monoclinic VNb2C2 in C2/m, no. 12, (001) surface, d_slab = 5.5 Å by PET-MAD-S 1.6 (machine-learned potential) → surface energy per unit area 2.74 J/m^2